DFT results

O-site N dopant in a-InGaZnO₄, O site originally coordinated by Ga (1.91 Å) and three In (2.14, 2.26 and 2.33 Å) by HSE06 (remark: a learned potential made the glass; not checked against measurements, and a related check on crystals missed; one site in one model) → reaction energy of filling the O vacancy (negative if favourable) (from ½N2, charge 0 when empty and -1 when filled, Fermi level at the conduction band minimum) -0.12 eV, reaction energy of filling the O vacancy (negative if favourable) (from ½N2, charge +2 when empty and -1 when filled, Fermi level at the conduction band minimum) 0.07 eV